compound; space group; case; method; ionization energy [eV]
Ta2Se3(110); P21/m; d_slab = 11.9 Å; r²SCAN; 3.5
HfSn2GeO8(010); Immm; d_slab = 10.0 Å; mBEEF; 7.3